DFT results

| formula | system | functional | remark | result |
|---|---|---|---|---|
| 5-layer stack of WSe2 in AbA CaC AbA CaC AcA stacking | sites lettered from the bottom, anions in capitals | HSE06 on r²SCAN+rVV10 geometries | not checked against measurements | conduction band minimum relative to the vacuum above (at 0.53 of the way from Γ to K) -3.585 eV; share of the conduction band minimum on layer 1 from the bottom 6 %; share of the conduction band minimum on layer 2 from the bottom 20 %; share of the conduction band minimum on layer 3 from the bottom 25 %; share of the conduction band minimum on layer 4 from the bottom 33 %; share of the conduction band minimum on layer 5 from the bottom 16 % |
| 5-layer stack of BN in Ab Ca Ab Ca Ac stacking | sites lettered from the bottom, anions in capitals | HSE06 on r²SCAN+rVV10 geometries | not checked against measurements | conduction band minimum relative to the vacuum above (at M) -0.976 eV; share of the conduction band minimum on layer 1 from the bottom 6 %; share of the conduction band minimum on layer 2 from the bottom 17 %; share of the conduction band minimum on layer 3 from the bottom 45 %; share of the conduction band minimum on layer 4 from the bottom 25 %; share of the conduction band minimum on layer 5 from the bottom 8 % |
| a 5-layer stack of MoS2 in AbA CaC AbA BcB CaC stacking | sites lettered from the bottom, anions in capitals | HSE06 on r²SCAN+rVV10 geometries | not checked against measurements | conduction band minimum relative to the vacuum above (at K) -4.372 eV; share of the conduction band minimum on layer 1 from the bottom 0.00 %; share of the conduction band minimum on layer 2 from the bottom 100 %; share of the conduction band minimum on layer 3 from the bottom 0.00 %; share of the conduction band minimum on layer 4 from the bottom 0.00 %; share of the conduction band minimum on layer 5 from the bottom 0.00 % |
| 5-layer-thick WS$_{2}$ film stacked AbA-BcB-AbA-CaC-AbA | sites lettered from the bottom, anions in capitals | r²SCAN+rVV10 | not checked against measurements | conduction band minimum relative to the vacuum above (at 0.53 of the way from Γ to K) -4.065 eV; share of the conduction band minimum on layer 1 from the bottom 4 %; share of the conduction band minimum on layer 2 from the bottom 12 %; share of the conduction band minimum on layer 3 from the bottom 30 %; share of the conduction band minimum on layer 4 from the bottom 41 %; share of the conduction band minimum on layer 5 from the bottom 13 % |